Formula & Space group & Theory & Average Tl-site bond length (7 nearest neighbors) [Å] \\
\hline
TlSeO2F & P21/m & r²SCAN & 2.941 \\